Calculated properties

Crystal; Symmetry; Case; Functional; Remark; Result
CoNiHg2; P4/mmm; -; r2SCAN meta-GGA; not the ground state; net spin moment 0.4 μB per atom
Ba3CaSi8; R32; -; MACE-MPA-0 (machine-learned potential); -; bulk modulus 60 GPa
Rb4KH5; R-3m; -; DFT (PBEsol); -; bulk modulus 13 GPa
ScPtSb; F-43m; at the lattice parameters of YPtSb; r2SCAN meta-GGA; doubtful: the gap is so narrow that the bands may be inverted; electron effective mass m* 0.04 mₑ